Calculated properties

Within PBEsol, Si: silicon with 1 B and 1 F added, and 3 Si removed, in charge state −1, structure 2e35a1 is found to have an energy from the start of -0.28 eV.